Compound; Space group; Case; Theory; Remark; γ_surf [J/m²]; measured
Rh2In5; C2/m, no. 12; (100) slab, d_slab = 13.2 Å; DFT-PBEsol; -; 1.11; -
Ta5WRu4; P4/mmm; (101) surface, 9.4 Å film; DFT-r2SCAN; -; 2.99; -
ScZrRuAg; P4mm, no. 99; (110) slab, d_slab = 4.5 Å; HSEsol+SOC; doubtful: it includes the strain energy of another functional's geometry; 1.55; -
Mg3Ir2Ag; P4/mmm, no. 123; (110) slab, d_slab = 4.5 Å; MS-PBEl; doubtful: it includes the strain energy of another functional's geometry; 1.30; -
LaAgZn2; Pnma, no. 62; (001) slab, d_slab = 15.3 Å; DFT-HSE06; doubtful: it includes the strain energy of another functional's geometry; 0.88; -
Nb2W2Mo; Fmm2; (110) surface, 6.5 Å film; DFT-PBEsol; -; 3.37; -
YTlSSe; P63mc; (11-20) surface, 4.0 Å film; DFT-PBEsol; -; 0.51; -
CdHg2S2Se; Cmc2_1, no. 36; (010) slab, d_slab = 3.6 Å; DFT-r2SCAN; -; 0.21; -
bct Sn; I4/mmm, no. 139; (101) slab, d_slab = 15.4 Å; DFT-PBEsol; -; 0.48; Sn (I41/amd): mean surface energy = 0.685 J/m² (in Sn vapour, wire stretching)
VAu3; P6_3/mmc, no. 194; (0001) slab, d_slab = 9.2 Å; MS1; "not the ground state; doubtful: it includes the strain energy of another functional's geometry"; 1.08; -
Sr3PdCu; P21/m; (010) surface, 8.3 Å film; SevenNet-0 (machine-learned potential); -; 0.41; -
Sc2Pd3Sn2; R3m, no. 160; (11-20) slab, d_slab = 6.8 Å; DFT-r2SCAN; -; 1.28; -